DFT results

| compound | symmetry | theory | density [g/cm³] | energy above competing phases [meV/atom] | cohesive energy [eV/atom] | states at Fermi level [per eV per atom] |
|---|---|---|---|---|---|---|
| Hf3B2O | P3m1 | r2SCAN | 12.57 | 107 | 7.11 | 0.39 |